DFT results

## orthorhombic NbMoAuAl5 in Pmm2
PBEsol+DMFT results
calculated E_g: 0.00 eV

## rhombohedral HgAl4As4Se in R3m
HSE06 results
calculated E_g: 1.92 eV

## tetragonal Sc2HfPd in P4/mmm
HSE06 results
calculated E_g: 0.00 eV

## orthorhombic Cd5MgSTe5 in Pmm2
evGW0@r2SCAN results
calculated E_g: 1.94 eV

## trigonal Sb4TeSe3Cl4 in P3m1, on the lattice of Sb4TeSe3Br4
r2SCAN+D4 results
calculated E_g: 1.38 eV

## tetragonal NiGeS2 in P4/nmm
PBEsol+DMFT results
calculated E_g: 0.00 eV

## orthorhombic Co2Pd6Ni in Fmmm, +1.5% biaxial strain in the (001) plane, other dimensions held
r2SCAN results
calculated E_g: 0.00 eV

## trigonal La2SiBr2 in P-3m1
evGW0@r2SCAN results
calculated E_g: 0.62 eV